When a N-site vacancy in wurtzite AlN (most stable geometry for each charge state) is calculated with r²SCAN (remark: the spin is unsure; not checked against measurements), the relaxation volume (charge -1, Fermi level at the valence band top) is 1.2 Å³, the relaxation volume (charge -1, Fermi level at the conduction band bottom) is -5.5 Å³, the slope of the formation energy with tensile biaxial strain in the (001) plane (charge -1, Fermi level at the valence band top) is -73 meV/%, the slope of the formation energy with tensile strain under uniaxial stress along [100] (charge -1, Fermi level at the valence band top, minimum over orientations) is -51 meV/% and the slope of the formation energy with tensile strain under uniaxial stress along [100] (charge -1, Fermi level at the valence band top, maximum over orientations) is 24 meV/%.
When Co on Ni's site in MnP-type NiSi (space group Pnma) is calculated with RPBE (remark: not checked against measurements), the relaxation volume is -0.9 Å³, the slope of the formation energy with tensile biaxial strain in the (001) plane is 36 meV/% and the slope of the formation energy with tensile strain under uniaxial stress along [100] is -1 meV/%.